DFT results

Compound; Space group; Method; Result
CaYMo2O8; I-4; r2SCAN+U; bulk modulus 110 GPa
intermetallic AgAl; Pmmn, No. 59; DFT-r2SCAN; energy of formation 0.0 eV/atom
sodium bismuth chloride (Na3BiCl6); R-3, No. 148; r2SCAN shifted to the HSE06 gap + SOC; "refractive index at long wavelengths 1.82; electronic permittivity 3.31; refractive index at 589 nm 1.89; birefringence at long wavelengths 0.048; birefringence at 589 nm 0.055; Abbe number 16"
TlMo3Se3; P63/m; DFT-r2SCAN; "permittivity at 633 nm (ε1) 19; permittivity at 633 nm (ε2) 4.1"
intermetallic BaCuAl; P4/nmm, No. 129; r2SCAN+rVV10; "permittivity at 633 nm (ε1) -6.2; permittivity at 633 nm (ε2) 9.6"
intermetallic Sr2Ag3Al4Sn; P-4m2, No. 115; DFT-r2SCAN; states at the Fermi level 0.38 per eV per atom
SrAu3Al3; Pmmn; DFT-r2SCAN; "nearest neighbours (Au–Al) 2.56 Å; nearest neighbours (Sr–Au) 3.24 Å"
cesium rubidium protactinium bromide (CsRbPaBr6); P-31c, No. 163; r2SCAN+rVV10; magnetisation 0.031 T